Simulation summary

- CaCu₃Si in I4mm, no. 107, on the lattice of CaPt3Si: r²SCAN mean distance to the nearest neighbour 2.561 Å, mean distance from the Cu site to its first shell of neighbours 2.421 Å
- ferroelectric LiTaO3 in R3c, +3% uniaxial strain along [0001]: r²SCAN computed smallest direct gap 4.302 eV; vs expt.: unstrained LiTaO3 (R3c): smallest direct gap = 4.9 eV (298 K)